* methylated amorphous SiO2 (a model of SiOCH), with 2.8 Si-CH3 and 1.4 OH per nm², carrying the product of O-H* + Ru(dmpd)2 → O-Ru(dmpd)* + Hdmpd, reaction Ru(dmpd)* + H2 → RuH(dmpd)* + H* (with that H on an atom that held the fragment), 1.45 nm² cell: r²SCAN+rVV10 (remark: not checked against measurements; one patch of a glass that a learned potential made; the precursor's own reaction is doubtful; the slab may have a lower form) activation barrier (from the adsorbed state) 1.01 eV, transition-state energy (relative to the separated reactants) 0.47 eV, reaction energy (from the separated reactants to the adsorbed products) 0.37 eV
* bare TiN(100) surface, reaction Mn(iPr-amd)2 → Mn(iPr-amd)* + iPr-amd* (Mn(iPr-amd)2 = bis(N,N'-diisopropylacetamidinato)manganese) at a full inhibitor layer of aniline (bound by aniline → C6H6N* + ½ H2; 4.5 per nm²), less one molecule per cell,, 1.78 nm² cell, gas at 10 Pa: transition-state theory on rev-vdW-DF2//r²SCAN+rVV10 (remark: not checked against measurements; a surface atom is drawn up, over an unknown barrier; from a constrained structure, not a true saddle; the final products' energy is unknown; the top may be a constrained point on the way into the layer; with estimated vibrations) log10 of the net rate per site in s⁻¹, ignoring competing reactions (150 °C) -56.2, log10 of the net rate per site in s⁻¹, ignoring competing reactions (250 °C) -46.4, log10 of the net rate per site in s⁻¹, ignoring competing reactions (350 °C) -39.7
* a-HfO2 with a surface OH coverage of 6.7 per nm², reaction O-H* + HfCp(OMe)3 → O-Hf(OMe)3* + CpH (HfCp(OMe)3 = (cyclopentadienyl)trimethoxohafnium) at a full inhibitor layer of butanethiol (bound by BuSH + OH* → C4H9S* + H2O; 3.3 per nm²), less one molecule per cell,, 1.19 nm² cell, gas at 10 Pa: transition-state theory on ωB97M-V//r²SCAN+rVV10 (remark: not checked against measurements; one patch of a glass that a learned potential made; with estimated vibrations) log10 of the rate constant of the reaction from the adsorbed state in s⁻¹ (250 °C) -4.7
* Ru(0001)-(2×2)-O (0.25 ML, hcp sites), tetrakis(dimethylamido)hafnium adsorbed on a full inhibitor layer of (dimethylamino)trimethylsilane (bound by SiMe3(NMe2) → SiC3H9* + C2H6N*; 1.1 per nm²), less one molecule per cell,, 1.76 nm² cell: transition-state theory on r²SCAN+rVV10 (remark: not checked against measurements; with estimated vibrations) Arrhenius activation energy of molecular desorption (250 °C) 2.95 eV, log10 of the prefactor of molecular desorption in s⁻¹ (250 °C) 22.5, log10 of the rate constant of molecular desorption in s⁻¹ (150 °C) -12.7, log10 of the rate constant of molecular desorption in s⁻¹ (250 °C) -5.9, log10 of the rate constant of molecular desorption in s⁻¹ (350 °C) -1.4
* clean W(110) surface, reaction WCl5 → WCl4* + Cl* at a full inhibitor layer of butanethiol (bound by BuSH → C4H9S* + ½ H2; 6.1 per nm²), 1.48 nm² cell: r²SCAN+rVV10 (remark: the inhibitors move aside, over an unknown barrier) reacting W-Cl distance at the transition state (shorter of two) 3.11 Å, reacting W-Cl distance at the transition state (longer of two) 3.65 Å, reacting W-W distance at the transition state 2.77 Å
* clean Cu(111) surface, reaction C6H9* + H2O → BuCCH + OH* at a full inhibitor layer of 1-hexyne (bound by BuCCH → C6H9* + ½ H2; 6.1 per nm²), 1.48 nm² cell, gas at 10 Pa: transition-state theory on rev-vdW-DF2//r²SCAN+rVV10 (remark: r2SCAN+rVV10 missed its lab check on layers' densities and losses; other bonds change too) Arrhenius activation energy of desorption of the gaseous product (250 °C) 1.13 eV, log10 of the rate constant of desorption of the gaseous product in s⁻¹ (250 °C) 8.9
* amorphous Si2N2O functionalized with NH2 at 1.7/nm², OH at 3.4/nm² and NH at 3.4/nm², reaction O-H* + RuCp2 → O-Ru(C5H5)* + CpH (RuCp2 = bis(cyclopentadienyl)ruthenium), 1.18 nm² cell: optB88-vdW//r²SCAN+rVV10 (remark: not checked against measurements; its edge-sharing tetrahedra may be unusually reactive; one patch of a glass that a learned potential made; the slab has a lower form) reaction energy (from the separated reactants to the adsorbed products) 0.36 eV, reaction energy (from the separated reactants to the separated products) 2.00 eV, desorption energy of the gaseous product 1.64 eV
* clean Mo(110) surface, reaction MoO2Cl2 → MoOCl2* + O* at a full inhibitor layer of pinacolborane (bound by HBpin → BC6H12O2* + ½ H2; 2.6 per nm²), 1.54 nm² cell: optB88-vdW//r²SCAN+rVV10 (remark: not checked against measurements; other bonds change too) reaction energy (from the separated reactants to the adsorbed products) -3.55 eV